LaCrAs2(11-20) surface [R-3m, No. 166], 4.0 Å thin film
functional: DFT (r2SCAN)
vacuum work function: 3.6 eV

Bi5Sb7 [Cm], (010) surface, 6.6 Å film
functional: BEEF-vdW
ionization potential: 4.7 eV